compound, space group, functional, m_n* at 3° to the bc-plane normal [m₀], electron effective mass along the b axis [m₀], electron m* at 3° relative to the c axis [m₀]
ordered Ge0.4375Si0.5625, Pm, DFT (r2SCAN), 0.27, 0.49, 0.66